Within SevenNet-l3i5 (machine-learned potential), Ge2Bi2Te5 in Cm is found to have a volume of 34 A^3/atom.